First-principles data

hydroxylated monoclinic HfO2(-111), with 2.3 terminal OH and 2.3 bridging OH per nm², F atom (bonded to Xe) of intact adsorbed XeF2, coverage 0.76 per nm² by r²SCAN+rVV10 (remark: at best metastable, as a reacted form is lower) → d(F–Xe) 1.97 Å, Δz above the uppermost heavy atom of the adsorbate-free surface 2.7 Å